1. α-quartz GeO2 (space group P3121), N–Al defect pair (N(O)–Al(Ge)), charge +1, spin 1/2, about C1 symmetry, nucleus: Ge with 4 O at 1.72 to 1.88 Å, 2.92 Å from the atom with the most spin: PBEsol on HSE06 geometries (remark: the isotropic part lacks core polarization) isotropic ⁷³Ge hyperfine constant 5.01 MHz, ⁷³Ge axial hyperfine parameter b (defined by A∥ = a + 2b) -0.32 MHz
2. ZrS2 monolayer on a polar single-layer CuGaP2Se6 substrate, polar layer strained into a √3×√3 on 1×1 coincidence cell at 30° rotation, with both its copper side and its dipole facing ZrS2: optB86b-vdW (remark: not checked against measurements) electric potential of the vacuum above relative to the vacuum below 0.104 V
3. non-crystalline In-Zn oxide of metal composition In:Zn = 5:1, O atom (bonded to 3 In and 1 Zn at 2.10 to 2.28 Å), quenched sample no. 7, free of defects: r2SCAN (remark: such values missed their lab check; a learned potential made the glass) NQCC C_Q for ¹⁷O 1.40 MHz, EFG asymmetry parameter η 0.76
4. Ru segregant at the Σ3 (111)[1-10] STGB in bcc W, most stable interstitial segregation site, A = 0.70 nm² per solute atom: r2SCAN (remark: this method missed its lab check) E_seg relative to a substitutional site in bulk W (negative if bound) -0.79 eV
5. non-crystalline In-Ga oxide of metal composition In:Ga = 2:1, In atom (bonded to 6 O; 3.50 Å from the defect) at an O vacancy (charge +2; the missing O was bonded to 4 In; nearest metals In at 2.2 Å, In at 2.4 Å, In at 2.6 Å, In at 2.7 Å and In at 3.5 Å): r2SCAN (remark: not checked against measurements; a learned potential made the glass; without the cell's charged background, about 0.2 eV higher per unit of positive charge; with the core hole its sign may differ) initial-state contribution to the In 1s binding energy shift from the average over In atoms in the defect-free film -0.18 eV, In 1s BE shift (initial state only, same atom, defective minus pristine) 0.34 eV
6. C DB with three Si nearest neighbours near the interface of SiO2/4H-SiC, polar faces, 0.8 Å into the 4H-SiC from interface 2, the C face, (000-1), of 4H-SiC against SiO2, total charge -1, reaction: C-H + H in a bond of the channel → bare C + H2: r2SCAN + transition-state theory with a kT/h prefactor (remark: one path at one site in one model; the bonds that change differ from those named; more than one step, with one saddle converged; only one step of a longer route, starting from an intermediate; the bond breaks after this top; the same calculation in HSE06 missed its lab check) log10(k_f/s⁻¹) with zero-point energy correction at 125 °C -28.8, log10(k_f/s⁻¹) with zero-point energy correction at 400 °C -11.5, base-10 logarithm of the reverse rate constant (s⁻¹) including zero-point energy at 125 °C -13.7, base-10 logarithm of the reverse rate constant (s⁻¹) including zero-point energy at 400 °C -2.6
7. five-coordinate site of ScF3(100), reaction Sc* + 3 F* + 3 iPrOH(g) → Sc vacancy + Sc(OiPr)3(g) + 3 HF(g) at a top Sc atom (originally bonded to 5 F), 1.62 nm^2 surface supercell: rev-vdW-DF2//r2SCAN+rVV10 (remark: r2SCAN+rVV10 missed its lab check on which materials etch; includes a rearrangement of the surface; the vacancy's form may be peculiar to r2SCAN+rVV10) overall energy of reaction per atom etched 6.57 eV
8. wurtzite GaN, Li–As defect pair (Li(i)–As(N)), charge +1, atom: As with 4 Ga at 2.26 to 2.28 Å and 1 Li at 2.56 Å, part of the defect: r2SCAN ΔSCF (remark: such values missed their lab check) As 3d core-level binding energy shift relative to substitutional As on the Ga site in charge state +2 -4.57 eV, initial-state term of ΔE_B(As 3d) (reference: As on the Ga site, defect charge +2) -4.64 eV, final-state contribution to the As 3d core-level shift relative to As on the Ga site in charge state +2 0.07 eV
9. bixbyite Y2O3, vacancy–Ge defect pair (V(Y)–Ge(Y)), charge -1, spin 1/2, on the Y site with 6 O at a mean 2.28 Å and the Y site with 6 O at a mean 2.28 Å, about C1 symmetry, nucleus: Y with 6 O at 2.24 to 2.33 Å, 5.05 Å from the atom with the most spin: DD-PBE0 on HSE06 geometries (remark: this charge is never the stable one) Voronoi spin population of the atom 0.001 electrons
10. third intermediate in the aqueous cleavage of the Si-N bond of Si(NH2)3-NH2 (a cluster model of silicon nitride) by acid hydrolysis with H3O⁺, 6 further explicit waters, etchant at 1 mol/L, associative path; at this point: adduct: B3LYP-D4/C-PCM length of the Si–N bond to the leaving group 1.953 angstrom, interatomic distance between Si and O in the new bond 1.668 angstrom, angle between the newly formed bond and the leaving-group bond 88 deg
11. HCOOH* → CHOH* + O* on Ru(0001) with 1.3 nm⁻² of preadsorbed 1,3-cyclohexadiene, 1.59 nm² cell, chd: 1,3-cyclohexadiene: RPBE//rev-vdW-DF2 (remark: an adsorbed state may be short-lived; the search may have missed a lower arrangement of the layer) reverse activation barrier from the separately adsorbed products 1.15 eV
12. a single Pt adatom on Co(0001) under 1.5% of biaxial tension: transition-state theory on r2SCAN+rVV10 with RPBE's prefactor (remark: not checked against measurements) adatom hop rate per path along the easy diffusion direction at 25 °C 4e+10 s⁻¹